{"compound": "wurtzite AlN", "space_group": "P6_3mc", "system": "complex formed by a N monovacancy and a substitutional Ge impurity at the Al site, charge -2, atom: Al with 3 N at 1.88 to 1.91 Å and 1 Ge at 2.36 Å, 2.4 Å from the defect", "method": "DFT (r2SCAN)", "QTAIM atomic charge of Al in the ground state [e]": 2.30, "change in Al Bader charge relative to the perfect crystal [e]": -0.11}
{"compound": "pristine (0001) facet of α-phase Al2O3", "system": "surface Al atom (bonded to 3 O, and to Cl of the adsorbate; 0.4 Å above the adsorbate-free surface's top heavy atom) beside the adsorbed product of the step BCl3 → BCl2* + Cl*, 0.73 nm⁻² coverage", "method": "r²SCAN on r²SCAN+rVV10 geometries", "remark": "the product may have lower forms", "Q_Bader of Al (ground state) [e]": 2.46, "Q_Bader of Al (final state, incl. core-hole charge) [e]": 2.86}